First-principles data

| Formula | Symmetry | experiment | Method | Result |
|---|---|---|---|---|
| monoclinic AlTaO₄ | C2/m, monoclinic | - | HSE06 hybrid DFT | calculated direct gap E_g^dir 6.11 eV |
| tetragonal BaSrSnO₄ | I4mm, tetragonal | - | HSE06 hybrid DFT | calculated direct gap E_g^dir 4.87 eV |
| orthorhombic CsBaF₃ | Pnma, orthorhombic | - | HSE06 hybrid DFT | calculated direct gap E_g^dir 7.80 eV |
| trigonal BaZnO₂ | P3₁21, trigonal | - | HSE06 hybrid DFT | calculated direct gap E_g^dir 4.00 eV |
| monoclinic AgOF | P2₁/c, monoclinic | - | HSE06 hybrid DFT | calculated direct gap E_g^dir 1.21 eV |
| cubic K₃AsSe₃ | P2₁3, cubic | - | HSE06 hybrid DFT | calculated direct gap E_g^dir 3.02 eV |
| monoclinic Tl₂CdO₂Cl₄ | P2₁/m, monoclinic | - | HSE06 hybrid DFT | calculated direct gap E_g^dir 2.71 eV |
| tetragonal Hg₂GeS₄ | I4̄, tetragonal | - | HSE06 hybrid DFT | calculated direct gap E_g^dir 2.01 eV |
| trigonal ZrZnPN | P3m1, trigonal | - | HSE06+D3 | calculated direct gap E_g^dir 1.57 eV; mass density 5.54 g/cm3; E_compound − E_competing phases 193 meV per atom |
| orthorhombic BaIn₂Te₄ | Cccm, orthorhombic | - | HSE06 hybrid DFT | calculated direct gap E_g^dir 1.85 eV |
| Ag3RhBr6 | P21/c | - | HSE06 hybrid DFT | calculated direct gap E_g^dir 2.11 eV |
| tetragonal Cu₂MgGeTe₄ | I4̄, tetragonal | - | HSE06 hybrid DFT | calculated direct gap E_g^dir 0.84 eV |
| triclinic NbS₂Br₂ | P1̄, triclinic | - | HSE06 hybrid DFT | calculated direct gap E_g^dir 2.47 eV |
| orthorhombic NbVO₅ | Pnma, orthorhombic | - | HSE06 hybrid DFT | calculated direct gap E_g^dir 3.31 eV |
| tetragonal Al₂CO | P4̄m2, tetragonal | Al2CO (wurtzite, P63mc): density 3.09 g/cm³ (X-ray density) | HSE06+D3 | calculated direct gap E_g^dir 2.38 eV; mass density 3.16 g/cm3 |
| trigonal CdTaAsO₆ | P312, trigonal | - | HSE06 hybrid DFT | calculated direct gap E_g^dir 4.20 eV |
| CuRhO2 | P63/mmc | - | HSE06 hybrid DFT | calculated direct gap E_g^dir 3.00 eV |
| SrAlGeH | R-3m | - | HSE06 hybrid DFT | calculated direct gap E_g^dir 0.83 eV |
| half-Heusler FeTiTe | - | - | r2SCAN meta-GGA | calculated direct gap E_g^dir 1.74 eV |
| InGe2SbO8 | C2/c | - | HSE06 hybrid DFT | calculated direct gap E_g^dir 3.47 eV |
| tetragonal ordered MgTe₀.₇₅Se₀.₂₅ | P4̄m2, tetragonal | - | HSE06 hybrid DFT | calculated direct gap E_g^dir 3.06 eV |
| YSbO4 | I41/a | - | HSE06 hybrid DFT | calculated direct gap E_g^dir 4.39 eV |
| monoclinic Cu₂ZrS₃ | C2/c, monoclinic | - | r2SCAN meta-GGA | calculated direct gap E_g^dir 0.48 eV |
| tetragonal Ba₃SiO₅ | I4/mcm, tetragonal | - | HSE06 hybrid DFT | calculated direct gap E_g^dir 5.04 eV |